DFT results

formula & system & functional & remark & Bader charge of the attacked S [e] & Bader charge of the leaving S [e] & Bader charge of the molecule's Br [e] & Bader charge of the transferred H [e] \\
\hline
amorphous phase of GeS2 & reaction S-S + HBr → S-Br + H-S of one molecule with one S-S bond, at one 2.06 Å bond picked as typical, with the attacked S bonded to 1 S and 1 Ge, and the leaving S to 1 S and 1 Ge at an angle of 102° to the bond, in the product & r2SCAN+rVV10 & a learned potential made the glass & -0.22 & -0.28 & -0.20 & 0.04 \\